{"compound": "uncovered (110) face of tungsten", "system": "surface W atom (bonded to 10 W, and to Co of the adsorbate; level with the adsorbate-free surface's top heavy atom; one of 3 alike) beside the adsorbed product of the step Co(C5H5)(CO)* → Co(C5H5)* + CO* (earlier: CoCp(CO)2 dissociates at its bond to CO), coverage 0.88 per nm²", "method": "r²SCAN on r²SCAN+rVV10 geometries", "remark": "the product may have lower forms", "initial-state Bader charge of W (no core hole) [e]": 0.10, "Bader charge of W with the core hole (hole charge included) [e]": -0.50, "range of initial-state W 4f7/2 core-level shifts among like atoms (max − min) [eV]": 0.07}
{"compound": "hexagonal Ru (ruthenium metal)", "space_group": "#194", "system": "cleavage through a sheet of W on Ru sites in the (0001) plane, 3.95 W per nm² or 1 per 4 primitive cells of the plane, neutral cell, cut between atomic planes 2.13 Å apart, with W in the crystal before cleaving", "method": "r2SCAN meta-GGA", "partial charge on tungsten from Bader analysis [e]": 0.92, "shortest W-Ru interatomic distance [Å]": 2.667, "length increase ΔL perpendicular to the sheet [Å]": 0.00}